Calculations on Sn on Ga's site near the interface of amorphous Al2O3 on β-Ga2O3(-201) (distance into β-Ga2O3 from interface 1: 0.5 Å) with HISS (remark: one site in one model; shallow levels aren't counted) yield a most stable charge state q with Fermi level at the valence-band maximum of β-Ga2O3 of 1 e and a stable charge with the Fermi level at the CBM of β-Ga2O3 of -1 e.
Calculations on H interstitial in the interfacial region of amorphous SiO2 on the (-201) surface of β-Ga2O3 (5.2 Å into the β-Ga2O3 from interface 2, bonded to 1 O at charge +1, bonded to 2 Ga at charge -1) with HISS (remark: one site in one model; shallow levels aren't counted; its depth differs with its charge) yield a most stable charge state q with Fermi level at the valence-band maximum of β-Ga2O3 of 1 e and a stable charge with the Fermi level at the CBM of β-Ga2O3 of -1 e.